Within DFT (r2SCAN), TaMoCo4 [C2/m] is found to have a lattice constant a of 8.225 Å, a lattice constant b of 4.749 Å and a lattice constant c of 8.228 Å.

Within DFT (r2SCAN), a neutral Cr-on-Sc antisite in ScIn2CrS6 [R3] (40-atom cell, from the pure elements) is found to have a formation energy of 3.1 eV.

Within PET-OMat-S (machine-learned potential), MnAu2Ga [Fm-3m] is found to have a formation energy of -0.1 eV/atom.

the LuScO2(11-20) surface [R-3m] (5.2 Å thick) was studied in DFT (r2SCAN), where its surface energy equals 1.3 J/m2.

L21 YAu2In was studied in DFT (r2SCAN), where its formation energy equals -0.8 eV/atom.

Within hybrid DFT (HSE06), a neutral gold-site vacancy (V_Au) in BaInAuGe2 [I4mm] (25-atom cell, μ_i = μ_i(pure element)) (remark: doubtful: it includes the strain energy of another functional's geometry) is found to have a formation energy of 1.8 eV.

Within r2SCAN+rVV10, the BaPd2Al5(100) surface [Immm] (10.4 Å thick) is found to have a density of states within about 0.2 eV of the Fermi level of 0.542 states/eV per atom.

The (110) surface of Mo2IrCo [P4/mmm] (3.8 Å film) was studied in hybrid DFT (HSE06) (remark: doubtful), where its density of states within about 0.2 eV of the Fermi level equals 0.725 states/eV per atom.

Tantalum on the aluminum site (Ta_Al) in chalcopyrite CuAlTe2 (on 1 of 8 sublattice sites) was studied in DFT (r2SCAN), where its net spin moment of the cell equals 2 μB and its largest spin moment on one atom equals 1.306 μB.

Within DFT (PBEsol), a neutral Cu-on-Ir antisite in Ir4Cu3O12 [Im-3] (38-atom cell, from the pure elements) is found to have a formation energy of 0.6 eV.

A neutral thallium-on-cesium antisite defect (Tl_Cs) in CsMgTlF4 [I4mm] (35-atom cell, μ_i = μ_i(pure element)) was studied in DFT (r2SCAN), where its formation energy equals 2.2 eV.

Within DFT (r2SCAN), tungsten on the scandium site (W_Sc) in Sc4TiN4 [I4/m] (on 1 of 16 sublattice sites) is found to have a density of states within about 0.4 eV of the Fermi level of 0.403 states/eV per atom.